Computed values

Formula & Space group & Theory & net magnetic moment μ [Bohr magnetons per atom] \\
\hline
La$_{2}$AlRhO$_{6}$ & No. 11 & DFT-r2SCAN & 0.00 \\
Cu2Zn5BeAl2Se4S6 & C222 & DFT-HSE06 & 0.00 \\